DFT results

sodium cadmium orthophosphate (I-4, #82), +3% equibiaxial strain in (100) | DFT (PBEsol) | static dielectric constant κ: 6.1
SiC (Cmmm), at 6 GPa | r²SCAN+D3(BJ) | frequency of the lowest Γ-point optical mode (negative values denote imaginary frequencies): 242.1 cm-1
BaIrRhB2 (I-4m2, #119) | hybrid DFT (HSE06) | elastic tensor component C33: 134.1 GPa | elastic tensor component C44: 28.33 GPa | Poisson's ratio (Hill): 0.246 | polycrystalline longitudinal sound velocity: 4.687 km/s | vt (polycrystal): 2.721 km/s | elastic-constant Debye temperature TD: 346.1 K
CsHO (Cmc21), on the lattice of RbHO | DFT-LDA | calculated lowest direct band-gap energy E_dir: 3.724 eV